Al2Co3Mo3 (#155), (10-10) slab, thickness t = 10.0 Å by optB88-vdW → DOS near E_F (about ±0.2 eV) 0.997 states/eV per atom
low-pressure magnesium boron nitride, B-site Pd, substitution level 1/8 by PBEsol+SOC → M_tot per cell 1 μ_B, max. atomic spin moment m_s 0.432 μ_B, largest orbital moment magnitude on any atom 0.042 μ_B
NaH3ZnO3 (P42bc), (100) surface, 10.7 Å film by GGA-PBEsol → ionization energy 5.49 eV
NiCoRu (#107), (100) slab, thickness t = 10.2 Å by HSE06 hybrid DFT → theoretical band-gap energy 0.00 eV
WNi8 (I4/mmm), (001) surface, 5.3 Å film by WC → electron work function 4.56 eV
In4Pd5Hf (#123), (101) slab, thickness t = 9.7 Å by PET-OMat-S (machine-learned potential) → specific surface energy 1.14 J m-2
Zr3N (#167), neutral B interstitial, 32-atom cell, N-rich growth conditions by r2SCAN+rVV10 → formation energy -0.65 eV
HgCu2GeS3Se (#8), Se-site Te, substitution level 1/4 by r2SCAN meta-GGA → lattice constant a 7.935 angstrom, cell length b 7.913 angstrom, lattice parameter c 6.615 angstrom, average distance from the dopant site to its 4 nearest neighbors 2.605 angstrom, atomic volume change ΔΩ/Ω_0 1.459 %